Relaxed structures from a DFT study of the reaction Si-O + HBr → Si-Br + H-O of one molecule with one Si-O bond in amorphous HfSiO4

They can include metastable forms, forms that only their symmetry keeps from distorting, and reference structures, such as a clean host or a free molecule. Many lattices were held, and may come from another functional. Learned potentials proposed many of the starting structures, and made any amorphous part.

A cell of the film with the gas or its products, at a minimum along the reaction's path (1 Br, 1 H, 18 Hf, 72 O and 18 Si atoms), relaxed in r2SCAN+rVV10:
110
Lattice="11.5174 -0.1137 0.3405 -0.1137 11.4599 0.1998 0.3405 0.1998 11.2879" pbc="T T T"
H 1.394 4.098 0.76
O 0.616 8.477 0.981
O 8.539 2.181 1.267
O 8.132 11.216 1.287
O 4.387 11.427 1.267
Hf 1.05 1.284 1.391
O 1.044 3.41 1.43
Si 8.45 3.85 1.448
O 9.548 9.02 1.354
Si 10.648 7.806 1.475
O 11.052 0.002 1.61
O 10.004 4.251 1.751
O 7.41 6.947 1.95
O 3.306 9.226 2.103
O 2.426 6.274 2.223
Hf 7.62 9.143 2.199
Hf 1.794 8.155 2.512
Si 4.383 10.344 2.473
Hf 9.526 0.529 2.702
Si 11.201 3.675 2.664
O 7.503 4.083 2.743
O 5.817 9.677 2.659
O 10.579 7.036 2.912
O 2.049 0.908 2.961
O 10.93 2.155 3.123
O 4.926 6.258 3.268
Si 3.36 5.928 3.487
Hf 6.85 6.209 3.739
O 0.896 9.428 3.75
O 11.401 4.74 3.836
O 8.137 10.657 3.757
O 4.046 11.077 3.891
O 7.787 8.138 4.093
Si 2.963 0.571 4.236
Si 10.379 5.996 4.172
O 8.727 1.631 4.288
O 2.937 4.593 4.255
O 8.834 5.518 4.33
O 2.836 7.271 4.405
Hf 7.858 3.513 4.779
O 10.796 11.407 4.759
O 3.595 1.852 4.936
O 6.26 4.685 4.909
Si 0.423 10.416 4.892
Hf 7.29 0.188 5.072
O 6.487 2.039 5.257
O 10.928 6.659 5.506
O 1.773 11.254 5.489
Si 7.612 8.27 5.713
O 9.759 3.496 5.789
Hf 10.458 1.528 5.873
O 0.811 2.268 5.858
Hf 2.466 3.562 5.895
O 6.723 6.941 5.912
Si 3.168 7.675 5.944
O 3.969 9.087 5.865
O 6.61 9.554 6.064
O 5.248 11.441 6.349
O 8.661 0.207 6.421
O 11.322 9.457 6.466
O 4.471 3.889 6.56
O 8.897 8.507 6.626
Hf 4.963 1.956 6.684
O 1.75 7.71 6.722
Si 5.09 9.875 6.707
O 7.676 4.131 6.848
O 4.058 6.602 6.779
Hf 5.788 5.351 6.852
O 1.773 4.89 7.073
Hf 11.235 7.538 7.233
Si 9.236 4.018 7.29
O 11.031 0.256 7.368
O 3.045 1.966 7.383
Hf 1.485 0.792 7.528
Hf 9.58 10.206 7.69
O 9.79 2.627 8.04
O 9.747 5.348 8.003
O 6.211 2.174 8.203
O 4.839 9.676 8.269
Hf 2.361 6.263 8.423
O 2.322 10.649 8.41
O 0.282 6.617 8.539
O 6.318 5.483 8.768
O 10.511 8.744 8.806
O 0.581 1.885 8.924
O 2.938 8.074 9.09
Si 3.377 9.598 9.096
O 3.795 5.11 9.169
O 8.636 10.386 9.378
Si 10.624 2.366 9.476
Si 5.93 2.11 9.782
O 8.62 7.079 9.848
O 4.72 1.057 9.897
Si 5.21 5.048 9.895
Hf 10.328 5.729 9.986
O 10.592 3.785 10.223
O 9.783 1.283 10.348
O 5.529 3.535 10.42
Hf 9.296 8.903 10.492
O 7.176 1.547 10.645
O 3.701 10.123 10.596
Br 1.486 5.77 10.907
Si 3.962 0.157 10.985
O 5.456 6.066 11.14
O 2.529 0.84 11.265
Hf 7.277 6.738 11.331
Si 8.542 1.219 11.366
O 8.376 4.956 11.465
O 10.48 7.199 11.457
O 7.506 8.813 11.472

A cell of the film after the reaction (1 Br, 1 H, 18 Hf, 72 O and 18 Si atoms), relaxed in r2SCAN+rVV10:
110
Lattice="11.5174 -0.1137 0.3405 -0.1137 11.4599 0.1998 0.3405 0.1998 11.2879" pbc="T T T"
O 0.656 8.564 0.995
O 4.353 0.095 1.069
O 8.108 11.212 1.147
O 8.288 2.187 1.178
O 9.517 9 1.236
Si 8.291 3.857 1.405
Si 10.693 7.87 1.422
Hf 0.983 1.158 1.555
O 9.794 4.416 1.58
O 7.373 6.948 1.896
O 10.764 2.238 2.145
Hf 7.595 9.154 2.103
O 1.345 3.195 2.17
Si 11.276 3.836 2.179
O 2.431 6.325 2.185
O 3.28 9.303 2.162
O 10.922 11.202 2.188
O 5.801 9.736 2.417
Si 4.372 10.432 2.431
Hf 9.41 0.634 2.493
Hf 1.793 8.195 2.544
H 2.012 3.674 2.71
O 7.483 4.061 2.805
O 10.568 7.109 2.854
O 2.1 0.675 3.022
O 4.942 6.16 3.22
Si 3.366 5.906 3.422
O 11.27 4.695 3.573
Hf 6.864 6.197 3.7
O 8.054 10.754 3.664
O 0.985 9.394 3.886
O 4.216 11.117 3.913
O 7.678 8.191 4.007
O 2.881 4.521 4.094
Si 10.403 5.99 4.057
Si 3.061 0.519 4.287
O 8.924 1.662 4.273
O 8.841 5.602 4.322
O 2.917 7.213 4.406
O 11.112 0.013 4.761
Hf 7.978 3.555 4.761
O 3.634 1.883 4.894
O 6.343 4.683 4.932
Si 0.558 10.412 5.024
Hf 7.364 0.205 5.078
O 6.632 2.072 5.297
O 11.068 6.602 5.382
Si 7.584 8.317 5.631
O 1.939 11.217 5.613
O 9.871 3.553 5.736
Hf 2.466 3.574 5.847
O 4.036 9.099 5.815
O 0.844 2.274 5.945
O 6.708 6.986 5.879
Si 3.248 7.688 5.915
Hf 10.476 1.506 5.983
O 6.618 9.607 6.055
O 8.747 0.15 6.421
O 5.279 11.501 6.366
O 4.471 3.977 6.497
O 8.918 8.549 6.453
Hf 4.986 2.029 6.616
O 11.424 9.381 6.553
O 1.838 7.743 6.704
Si 5.097 9.93 6.699
Hf 5.875 5.363 6.836
O 4.124 6.645 6.821
O 7.811 4.277 6.882
O 1.813 5.004 6.92
Si 9.392 4.132 7.215
Hf 11.334 7.36 7.189
O 3.079 2.034 7.36
O 11.086 0.226 7.487
Hf 1.502 0.887 7.638
Hf 9.694 10.103 7.636
O 10.021 5.477 7.841
O 9.84 2.683 7.95
O 6.096 2.287 8.217
Hf 2.487 6.314 8.331
O 4.79 9.722 8.25
O 2.28 10.691 8.492
O 0.507 6.558 8.645
O 10.405 8.44 8.697
O 6.098 5.474 8.81
O 0.54 2.028 8.979
Si 3.357 9.633 9.131
O 2.957 8.089 9.151
O 8.789 10.331 9.344
O 3.557 5.069 9.383
Si 10.542 2.421 9.454
Si 5.764 2.135 9.781
O 4.507 1.138 9.874
O 8.615 6.91 9.909
Si 5.04 5.036 9.987
Hf 10.413 5.793 9.956
O 10.287 3.85 10.133
O 9.661 1.334 10.268
Hf 9.274 8.794 10.447
O 7.005 1.437 10.549
O 5.409 3.534 10.496
O 3.692 10.16 10.628
Si 3.805 0.215 10.991
O 5.284 6.107 11.177
O 2.326 0.799 11.266
Si 8.396 1.232 11.255
Br 1.175 5.045 11.264
Hf 7.143 6.698 11.312
O 10.667 7.259 11.358
O 7.482 8.783 11.373
O 7.946 4.859 11.499

A cell of the film with the gas or its products, at a minimum along the reaction's path (1 Br, 1 H, 18 Hf, 72 O and 18 Si atoms), relaxed in r2SCAN+rVV10:
110
Lattice="11.5174 -0.1137 0.3405 -0.1137 11.4599 0.1998 0.3405 0.1998 11.2879" pbc="T T T"
O 0.741 8.492 1.02
Hf 1.249 1.642 1.21
O 4.353 11.413 1.18
O 8.585 2.308 1.283
O 9.679 9.077 1.309
O 8.236 11.329 1.267
O 11.168 0.454 1.405
O 0.967 3.602 1.355
Si 8.501 3.965 1.491
Si 10.762 7.848 1.5
O 10.004 4.358 1.918
O 7.433 7.056 1.954
O 2.513 6.28 2.11
O 3.605 9.089 2.058
Hf 7.724 9.254 2.229
Si 4.454 10.394 2.428
Hf 1.987 8.171 2.487
Hf 9.682 0.623 2.648
Si 11.294 3.786 2.729
O 7.493 4.202 2.745
O 5.978 10.001 2.727
O 2.054 1.105 2.87
O 10.542 7.141 2.941
O 4.969 6.276 3.235
O 10.961 2.324 3.418
Si 3.409 5.887 3.386
Hf 6.883 6.253 3.729
O 8.348 10.68 3.707
O 1.061 9.4 3.758
O 3.917 11.094 3.786
O 11.48 4.888 3.899
Si 2.922 0.673 4.141
O 3.004 4.546 4.144
O 7.739 8.211 4.112
O 8.71 1.693 4.167
Si 10.403 6.092 4.196
O 8.863 5.574 4.368
O 2.827 7.165 4.369
O 10.865 11.36 4.582
Hf 7.898 3.582 4.782
Si 0.466 10.391 4.843
Hf 7.327 0.224 4.931
O 3.62 1.906 4.881
O 6.275 4.707 4.889
O 6.581 2.106 5.301
O 1.752 11.34 5.415
Hf 10.592 1.62 5.549
O 10.894 6.789 5.536
Si 7.539 8.34 5.734
O 3.956 9.037 5.691
O 0.868 2.387 5.75
Hf 2.532 3.614 5.826
O 5.34 0.059 5.861
O 9.754 3.49 5.883
O 6.693 6.977 5.902
Si 3.16 7.638 5.886
O 6.511 9.596 6.07
O 8.64 0.171 6.306
O 11.317 9.462 6.426
Si 4.942 9.998 6.52
Hf 4.993 1.956 6.646
O 4.491 3.907 6.553
O 1.753 7.714 6.682
O 8.811 8.607 6.652
Hf 5.826 5.356 6.825
O 4.05 6.623 6.812
O 7.732 4.37 6.872
O 1.854 4.941 7.043
O 10.994 0.407 7.15
O 3.08 1.94 7.338
Si 9.279 4.187 7.329
Hf 11.273 7.493 7.312
Hf 1.392 0.937 7.45
Hf 9.629 10.268 7.601
O 9.898 5.563 7.939
O 4.37 10.119 8.009
O 6.257 2.261 8.15
O 9.634 2.957 8.326
Hf 2.424 6.31 8.404
O 1.858 10.688 8.448
O 0.446 6.591 8.748
O 0.552 2.08 8.803
O 5.952 5.382 8.802
O 10.545 8.742 8.775
O 2.841 8.181 9.029
Si 3.066 9.754 9.003
Br 6.022 8.173 9.184
O 8.746 10.446 9.356
H 6.468 9.495 9.535
Si 10.651 2.575 9.561
Si 5.979 2.104 9.724
O 3.478 5.276 9.701
O 4.993 0.831 9.767
O 8.712 7.148 9.946
Hf 10.315 5.81 10.044
Si 5.016 4.972 10.085
O 9.867 1.425 10.386
O 5.268 3.393 10.392
O 10.819 3.945 10.4
Hf 9.407 8.998 10.502
O 3.463 10.238 10.505
O 7.269 1.735 10.63
Si 3.989 0.232 10.868
O 2.731 1.208 11.06
O 5.577 5.855 11.329
Si 8.614 1.359 11.38
Hf 7.275 6.83 11.36
O 8.481 5.074 11.475
O 10.734 7.165 11.487
O 7.634 8.957 11.516

A cell of the film after the reaction (1 Br, 1 H, 18 Hf, 72 O and 18 Si atoms), relaxed in r2SCAN+rVV10:
110
Lattice="11.5174 -0.1137 0.3405 -0.1137 11.4599 0.1998 0.3405 0.1998 11.2879" pbc="T T T"
O 0.725 8.431 0.952
O 4.45 0.007 1.075
O 9.658 9.017 1.225
O 8.256 11.25 1.224
O 8.574 2.222 1.326
Hf 1.229 1.607 1.352
O 1.001 3.579 1.375
Si 10.742 7.794 1.421
O 11.184 0.366 1.46
Si 8.5 3.887 1.501
O 10.004 4.274 1.93
O 7.516 6.961 1.899
O 3.457 9.186 2.085
O 2.488 6.283 2.231
Hf 7.726 9.195 2.151
Hf 1.91 8.162 2.489
Si 4.455 10.371 2.465
Hf 9.654 0.574 2.646
O 5.938 9.804 2.564
Si 11.314 3.751 2.732
O 7.496 4.14 2.755
O 2.177 0.984 2.913
O 10.566 7.062 2.855
O 5.028 6.247 3.153
O 11.053 2.256 3.4
Si 3.475 5.955 3.458
Hf 6.931 6.2 3.686
O 8.286 10.659 3.667
O 1.01 9.35 3.782
O 11.491 4.845 3.903
O 4.11 11.056 3.912
O 7.875 8.133 3.966
Si 3.024 0.591 4.211
O 8.767 1.673 4.183
Si 10.417 6.061 4.151
O 3.065 4.642 4.272
O 8.896 5.514 4.35
O 3.049 7.321 4.408
O 10.881 11.312 4.611
Hf 7.9 3.54 4.785
O 3.697 1.842 4.947
O 6.288 4.693 4.897
Si 0.493 10.367 4.88
Hf 7.35 0.176 4.99
O 6.56 2.06 5.251
O 10.928 6.819 5.449
O 1.811 11.273 5.444
Hf 10.632 1.589 5.538
Si 7.589 8.373 5.557
O 6.515 9.62 5.666
O 0.924 2.364 5.757
O 6.743 6.997 5.773
O 9.777 3.446 5.874
Hf 2.585 3.603 5.881
Si 3.256 7.702 5.972
O 4.008 9.122 6.101
O 8.71 0.175 6.319
O 8.839 8.7 6.479
O 11.391 9.439 6.49
O 4.541 3.925 6.623
O 5.516 11.463 6.564
Hf 5.052 1.973 6.672
O 1.799 7.668 6.683
Hf 5.871 5.412 6.822
O 7.754 4.355 6.855
O 4.088 6.605 6.858
Si 5.217 9.883 6.867
O 11.044 0.39 7.135
O 1.86 4.898 7.093
Si 9.304 4.174 7.292
Hf 11.308 7.431 7.259
O 3.13 1.892 7.383
Hf 1.397 0.945 7.493
Hf 9.686 10.238 7.582
O 9.958 5.564 7.83
O 6.274 2.225 8.216
O 4.115 10.45 8.238
O 9.627 2.994 8.351
Hf 2.448 6.303 8.399
Br 6.293 8.681 8.463
O 1.586 10.662 8.63
O 0.473 6.57 8.729
O 10.408 8.545 8.694
O 0.552 2.126 8.788
O 6.012 5.347 8.799
H 4.577 11.128 8.808
O 2.837 8.215 9.078
Si 2.821 9.788 9.195
O 8.969 10.517 9.397
Si 10.655 2.61 9.573
O 3.494 5.23 9.652
O 4.952 0.793 9.83
Si 5.974 2.08 9.776
Hf 10.297 5.807 9.941
O 8.597 7.034 9.861
Si 5.031 4.96 10.046
O 9.877 1.472 10.409
O 5.285 3.386 10.429
O 10.843 3.984 10.399
Hf 9.337 8.92 10.44
O 7.246 1.662 10.678
O 3.282 10.311 10.665
Si 3.929 0.285 10.996
O 2.731 1.327 11.154
O 5.515 5.911 11.272
Si 8.622 1.303 11.379
Hf 7.284 6.721 11.354
O 10.675 7.136 11.401
O 7.57 8.836 11.42
O 8.45 4.961 11.478

A cell of the film after the reaction (1 Br, 1 H, 18 Hf, 72 O and 18 Si atoms), relaxed in r2SCAN+rVV10:
110
Lattice="11.572 0.3556 0.354 0.3579 11.0321 -0.2844 0.3497 -0.2862 11.2527" pbc="T T T"
Hf 0.672 9.67 -0.094
Si 4.818 8.815 -0.042
O 1.277 0.444 0.087
Hf 3.519 0.918 0.29
Si 7.33 7.233 0.305
O 5.413 1.472 0.408
O 10.267 9.392 0.36
O 7.858 0.279 0.596
O 4.144 10.12 0.643
O 11.448 3.774 0.662
O 6.141 8.264 0.682
Si 6.983 1.656 0.785
O 2.504 4.438 0.861
Si 9.457 10.65 1.089
Si 10.897 5.163 1.367
O 10.444 0.589 1.476
Hf 0.262 1.634 1.671
O 2.378 1.846 1.742
O 8.086 7.008 1.734
O 1.375 9.278 1.737
O 9.474 4.835 1.983
O 0.388 5.518 2.021
Si 1.944 5.103 2.191
O 7.093 2.189 2.326
O 6.905 4.832 2.458
O 8.884 10.233 2.52
Si 8.256 5.674 2.62
O 2.916 6.299 2.577
O 4.826 3.449 2.843
Si 6.414 3.451 3.114
Si 0.934 9.851 3.184
Hf 3.341 2.363 3.331
Br 4.642 8.439 3.32
O 0.626 0.464 3.395
O 11.229 3.265 3.362
O 2.035 4.074 3.459
O 4.263 0.657 3.696
O 11.046 9.587 3.808
Si 3.448 6.7 4.042
Si 9.508 10.039 4.002
O 8.612 5.812 4.178
O 1.699 9.686 4.636
Hf 0.429 3.44 4.735
O 6.71 3.443 4.704
O 8.769 8.773 4.664
O 4.378 5.681 4.896
O 2.153 7.124 4.945
O 2.233 2.16 5.042
O 9.042 0.359 5.138
Si 4.566 0.343 5.244
O 6.298 10.522 5.181
H 5.299 8.572 5.552
O 3.676 10.643 5.678
O 10.931 5.313 5.804
Hf 1.253 0.47 5.93
O 4.787 1.864 5.945
Hf 8.826 5.413 6.041
O 7.129 7.171 5.951
Si 8.384 8.202 6.116
O 11.327 2.259 6.176
O 4.76 8.122 6.232
O 1.683 4.37 6.307
Hf 2.743 8.698 6.335
O 8.761 3.336 6.415
Hf 0.731 6.204 6.542
Hf 6.626 3.012 6.637
Hf 5.417 6.192 6.572
Hf 3.203 3.112 6.67
O 9.514 7.212 6.741
Si 6.973 10.662 6.665
Hf 9.492 1.425 6.773
O 0.766 8.245 6.902
O 11.227 10.995 6.919
O 7.288 1.104 7.006
O 8.035 9.509 7.015
O 7.082 5.087 7.22
O 4.879 4.073 7.257
O 2.625 6.639 7.337
O 1.853 10.347 7.326
O 2.36 1.638 7.527
O 5.713 10.515 7.644
Si 11.693 9.929 8.099
O 3.567 8.731 8.355
O 5.024 6.362 8.552
O 11.441 6.122 8.672
O 10.463 9.04 8.739
Si 4.781 9.767 8.709
O 9.236 1.533 8.762
O 7.116 3.122 8.808
Hf 1.616 0.756 9.256
O 11.925 2.565 9.339
Hf 6.158 4.867 9.333
Hf 3.007 6.822 9.306
O 3.614 -0.013 9.64
Si 8.552 2.735 9.56
O 9.54 4.04 9.575
O 2.205 4.778 9.62
O 12.124 10.625 9.596
Hf 11.469 4.367 9.841
O 5.754 9.066 9.768
Hf 10.627 7.619 10.045
O 1.258 7.705 10.042
O 2.862 2.22 10.336
O 4.664 4.093 10.263
O 8.741 7.475 10.465
Si 3.126 3.791 10.569
O 7.052 5.623 10.861
O 4.023 7.421 10.908
O 8.092 2.437 11.086
O 11.097 5.849 11.307

A cell of the film with the gas or its products, at a minimum along the reaction's path (1 Br, 1 H, 18 Hf, 72 O and 18 Si atoms), relaxed in r2SCAN+rVV10:
110
Lattice="11.572 0.3556 0.354 0.3579 11.0321 -0.2844 0.3497 -0.2862 11.2527" pbc="T T T"
Hf 0.679 9.717 -0.129
O 1.293 0.482 0.096
Si 7.342 7.1 0.14
O 10.803 6.268 0.186
Hf 3.496 0.738 0.32
O 8.251 11.205 0.289
O 5.386 1.287 0.371
O 10.3 9.402 0.387
O 6.043 7.992 0.501
O 4.171 9.941 0.614
Si 6.957 1.511 0.718
O 11.514 3.953 0.863
O 2.734 4.346 1.036
Si 9.494 10.648 1.139
O 10.473 0.615 1.505
Si 11.136 5.426 1.546
O 8.109 6.904 1.559
O 1.389 9.301 1.691
Hf 0.343 1.629 1.758
O 2.469 1.762 1.827
O 0.809 5.803 1.954
O 7.095 2.007 2.261
O 7.367 4.566 2.288
Si 2.269 5.214 2.293
O 9.907 5.353 2.55
O 8.951 10.23 2.582
Si 8.349 5.772 2.673
O 5.003 3.537 2.795
O 3.364 6.242 2.912
Si 6.599 3.359 3.024
Br 5.996 8.597 3.094
Si 0.96 9.806 3.159
Hf 3.507 2.448 3.339
O 11.358 3.275 3.434
O 0.635 0.423 3.462
O 4.412 0.719 3.617
O 2.153 4.17 3.552
O 11.09 9.529 3.835
Si 9.575 10.051 4.07
O 8.188 6.073 4.259
Si 3.346 6.246 4.548
H 6.175 8.733 4.496
O 1.813 9.581 4.537
O 6.896 3.366 4.607
Hf 0.508 3.534 4.792
O 8.837 8.836 4.839
O 2.282 2.224 4.998
O 1.842 6.7 5
O 9.176 0.408 5.149
O 4.169 7.549 5.149
Si 4.644 0.429 5.186
O 6.362 10.683 5.331
O 4.112 5.118 5.487
O 3.717 10.737 5.545
O 4.806 2.013 5.776
O 10.871 5.409 5.758
Hf 1.354 0.496 5.88
Hf 8.772 5.445 5.99
O 11.414 2.332 6.175
Hf 2.678 8.623 6.156
O 6.82 7.867 6.312
Si 8.351 8.418 6.322
O 8.825 3.477 6.42
O 1.586 4.378 6.517
Hf 6.588 3.131 6.553
Hf 0.584 6.213 6.597
Hf 3.264 3.223 6.664
Hf 5.283 6.722 6.701
O 0.649 8.283 6.684
Hf 9.58 1.54 6.752
Si 7.107 10.897 6.761
O 7.405 1.327 6.939
O 6.822 5.27 6.919
O 9.259 7.197 6.901
O 11.369 11.119 6.928
O 8.273 9.838 7.124
O 1.981 10.22 7.287
O 2.343 1.645 7.449
O 4.383 8.715 7.437
O 2.518 6.873 7.471
O 4.895 3.638 7.708
O 5.972 10.883 7.899
Si 11.767 9.947 8.038
Si 4.977 9.776 8.518
O 4.822 6.256 8.587
O 9.345 1.611 8.735
O 7.324 3.302 8.668
O 10.563 9.048 8.732
O 11.486 6.113 8.829
Hf 1.708 0.74 9.194
O 0.475 2.236 9.198
Hf 6.054 4.761 9.232
O 3.869 10.665 9.332
Hf 2.821 6.561 9.404
O 12.199 10.65 9.544
Si 8.606 2.764 9.561
O 5.734 8.905 9.637
O 9.62 4.011 9.814
O 2.257 4.63 9.834
O 1.264 7.735 10.037
Hf 11.51 4.364 10.055
Hf 10.626 7.647 10.077
O 3.043 2.103 10.367
O 8.724 7.51 10.37
O 4.789 4.04 10.472
O 7.18 5.497 10.629
Si 3.275 3.656 10.731
O 3.892 7.362 10.827
O 7.972 2.309 10.978
Si 5.124 8.388 11.07

A cell of the film with the gas or its products, at a minimum along the reaction's path (1 Br, 1 H, 18 Hf, 72 O and 18 Si atoms), relaxed in r2SCAN+rVV10:
110
Lattice="11.572 0.3556 0.354 0.3579 11.0321 -0.2844 0.3497 -0.2862 11.2527" pbc="T T T"
Hf 0.628 9.639 -0.234
Hf 3.417 0.795 0.333
Si 7.118 7.065 0.378
Si 6.871 1.542 0.483
O 5.807 7.977 0.706
O 4.06 10.001 0.679
Si 9.507 10.852 0.683
O 11.435 4.096 0.885
O 2.758 4.412 0.999
O 10.514 0.754 1.1
Si 11.056 5.609 1.471
O 0.817 6.054 1.641
Hf 0.302 1.638 1.729
O 1.022 9.174 1.669
O 7.658 6.617 1.837
O 2.406 1.837 1.857
O 7.001 1.817 2.077
Si 2.155 5.333 2.168
O 9.059 10.676 2.188
O 5.112 3.561 2.501
O 7.803 4.17 2.487
O 9.976 5.681 2.64
Si 6.633 3.151 2.933
Si 8.364 5.617 2.884
O 3.298 6.233 2.899
Si 0.7 9.714 3.154
Hf 3.505 2.775 3.302
O 1.781 4.226 3.304
O 0.485 0.327 3.392
O 11.115 3.14 3.418
O 4.423 1.032 3.655
Si 9.321 10.36 3.726
Br 7.769 8.804 3.891
O 10.753 9.576 3.903
O 6.642 3.079 4.543
O 8.169 5.878 4.476
Si 3.381 6.042 4.535
O 1.609 9.431 4.487
Hf 0.373 3.509 4.705
O 8.966 0.625 4.924
O 2.166 2.244 4.883
O 3.797 4.502 4.924
O 1.944 6.682 5.045
Si 4.556 0.489 5.174
H 9.877 8.234 5.168
O 4.373 7.148 5.283
O 3.582 10.679 5.287
O 6.195 10.638 5.369
Hf 1.266 0.479 5.751
O 10.826 5.384 5.837
O 4.707 1.909 6.023
O 9.766 7.78 6.022
O 11.306 2.319 6.118
Hf 2.672 8.576 6.097
Hf 8.804 5.609 6.312
O 8.723 3.593 6.387
Hf 6.488 3.192 6.493
O 1.526 4.359 6.467
Hf 3.171 3.198 6.612
Hf 0.594 6.162 6.6
Hf 9.456 1.561 6.654
O 0.626 8.24 6.747
Si 7.159 10.878 6.658
O 7.304 1.384 6.841
O 8.557 10.059 6.809
O 11.272 11.102 6.767
O 6.752 5.388 6.916
Hf 5.609 7.118 6.951
O 7.299 8.042 7.173
O 1.927 10.196 7.152
Si 8.942 8.478 7.341
O 2.187 1.601 7.36
O 4.448 8.885 7.354
O 2.527 6.936 7.476
O 4.775 3.843 7.594
Si 11.663 9.96 7.891
O 6.246 10.754 7.986
O 9.255 6.919 8.124
O 10.193 9.131 8.412
O 9.256 1.669 8.642
O 7.244 3.383 8.584
O 4.819 6.409 8.625
Si 5.05 9.849 8.554
O 11.642 6.032 8.841
Hf 1.659 0.674 9.117
Hf 5.973 4.823 9.193
O 3.921 10.79 9.242
O 0.407 2.15 9.274
Hf 2.692 6.568 9.387
O 12.093 10.561 9.395
Si 8.54 2.849 9.458
O 9.596 4.07 9.671
O 5.618 8.892 9.723
O 2.191 4.617 9.827
Hf 10.344 7.498 9.921
O 1.077 7.675 9.905
Hf 11.496 4.318 10.05
O 2.919 2.111 10.378
O 4.73 3.986 10.369
O 7.022 5.586 10.642
Si 3.222 3.655 10.704
O 3.674 7.472 10.839
O 8.629 7.569 10.827
O 7.879 2.469 10.89
Si 4.969 8.413 11.16
O 1.681 0.062 11.263
O 10.926 6.022 11.332
O 10.561 9.223 11.291
O 8.216 -0.005 11.381
O 5.667 1 11.382

A cell of the film after the reaction (1 Br, 1 H, 18 Hf, 72 O and 18 Si atoms), relaxed in r2SCAN+rVV10:
110
Lattice="11.572 0.3556 0.354 0.3579 11.0321 -0.2844 0.3497 -0.2862 11.2527" pbc="T T T"
Hf 0.628 9.643 -0.239
Hf 3.417 0.8 0.328
Si 7.115 7.066 0.388
Si 6.87 1.545 0.481
O 5.807 7.984 0.711
O 4.061 10.007 0.68
Si 9.506 10.857 0.683
O 11.437 4.093 0.885
O 2.755 4.417 0.996
O 10.514 0.757 1.101
Si 11.056 5.607 1.471
O 0.813 6.052 1.646
Hf 0.306 1.646 1.723
O 1.045 9.179 1.659
O 2.411 1.843 1.851
O 7.64 6.608 1.851
O 6.995 1.815 2.077
Si 2.155 5.334 2.168
O 9.048 10.687 2.187
O 5.115 3.567 2.502
O 7.809 4.162 2.494
O 9.972 5.683 2.636
Si 6.633 3.149 2.936
Si 8.362 5.612 2.89
O 3.3 6.234 2.897
Si 0.716 9.722 3.141
Hf 3.507 2.778 3.3
O 1.784 4.227 3.305
O 0.502 0.335 3.383
O 11.117 3.143 3.417
O 4.426 1.039 3.657
Si 9.336 10.367 3.719
Br 7.795 8.797 3.895
O 10.768 9.591 3.876
O 6.642 3.075 4.546
O 8.173 5.874 4.483
Si 3.384 6.043 4.532
O 1.616 9.436 4.48
Hf 0.375 3.508 4.705
O 8.972 0.625 4.926
O 2.17 2.245 4.883
O 3.801 4.502 4.923
O 1.947 6.681 5.042
Si 4.561 0.489 5.173
H 9.753 8.178 5.154
O 4.375 7.15 5.279
O 3.589 10.68 5.288
O 6.203 10.637 5.36
Hf 1.269 0.48 5.747
O 10.829 5.381 5.843
O 4.712 1.905 6.029
O 9.739 7.759 6.032
O 11.309 2.317 6.116
Hf 2.673 8.578 6.093
Hf 8.805 5.604 6.321
O 8.725 3.587 6.391
Hf 6.49 3.188 6.496
O 1.531 4.358 6.469
Hf 3.175 3.196 6.612
Hf 0.601 6.161 6.599
Hf 9.459 1.56 6.657
O 0.623 8.239 6.739
Si 7.16 10.874 6.656
O 7.308 1.38 6.843
O 8.554 10.052 6.812
O 11.273 11.102 6.766
O 6.754 5.387 6.919
Hf 5.603 7.112 6.954
O 1.928 10.195 7.148
O 7.285 8.046 7.186
O 2.19 1.6 7.358
Si 8.929 8.472 7.355
O 4.446 8.882 7.355
O 2.528 6.938 7.474
O 4.777 3.843 7.596
Si 11.659 9.957 7.887
O 6.241 10.754 7.979
O 9.239 6.92 8.145
O 10.192 9.126 8.412
O 9.259 1.668 8.646
O 7.246 3.381 8.587
O 4.817 6.406 8.63
Si 5.048 9.848 8.552
O 11.637 6.034 8.838
Hf 1.657 0.674 9.113
Hf 5.976 4.823 9.197
O 3.919 10.79 9.238
O 0.407 2.152 9.269
Hf 2.696 6.572 9.388
O 12.091 10.561 9.39
Si 8.543 2.849 9.461
O 9.597 4.072 9.67
O 5.618 8.895 9.724
O 2.192 4.621 9.824
Hf 10.341 7.497 9.928
O 1.077 7.676 9.904
Hf 11.498 4.32 10.047
O 2.918 2.114 10.373
O 4.732 3.986 10.371
O 7.019 5.592 10.647
Si 3.222 3.657 10.701
O 3.675 7.476 10.841
O 8.634 7.568 10.85
O 7.883 2.473 10.894
Si 4.969 8.418 11.162
O 1.68 0.068 11.257
O 10.93 6.019 11.331
O 10.562 9.226 11.295
O 8.217 -0.002 11.377
O 5.668 1.004 11.375
